alarsite (AlAsO4), on the lattice of AlPO4 / PBE / electron effective mass: 0.50 electron masses
TaNbC2 (P-6m2), +0.8% biaxial strain in the (0001) plane / LDA / lowest optical phonon at the zone centre (negative if imaginary): 208.2 cm⁻¹
Hg2Zn2S3Se (Pm) / PBE / mean distance from the Hg site to its 4 nearest neighbours: 2.596 Å
TaW2PtSe8 (P-6m2) / rSCAN / density of states within about 0.4 eV of the Fermi level: 0.379 states/eV per atom
VCu2Ge (P4/mmm) / SevenNet-l3i5 (machine-learned potential) (remark: without LO-TO splitting) / highest zone-center phonon: 291 cm⁻¹
KAlF4 (I-4m2), +4.5% shear strain between [100] and [001] / HSE06+D3(BJ)-ATM / theoretical band gap: 8.6 eV
Sn2GeSiSe8 (Cmm2) / SCAN (remark: doubtful: it includes the strain energy of another functional's geometry) / formation energy: -0.1 eV per atom
ZrMoSe2Te2 (Cm), -1% uniaxial strain along [001] / PBE+D3(BJ) / lattice constant a: 14.46 Å / lattice constant b: 3.215 Å / lattice constant c: 6.274 Å / density: 6.997 g/cm³ / mean distance to the nearest neighbour: 2.651 Å / shortest distance from Se to its first shell of neighbours: 2.526 Å
diamond cubic Si (Fd-3m) / GW (G0W0@PBE) / theoretical band gap: 1.1 eV; vs measured: band gap 1.11 eV (cubic)
SnSi3C4 (P-43m), +0.5% biaxial strain in the (111) plane / PBE0@PBE / theoretical band gap: 3.1 eV
WTiO4 (I-4m2), at 20 GPa / PBEsol / lattice constant a: 3.831 Å / lattice constant c: 8.069 Å / density: 8.293 g/cm³ / mean distance to the nearest neighbour: 1.916 Å / shortest distance from Ti to its first shell of neighbours: 1.915 Å / longest distance from Ti to its first shell of neighbours: 2.040 Å
L12 ScPt3 / r2SCAN / lowest optical phonon at the zone centre (negative if imaginary): 121.0 cm⁻¹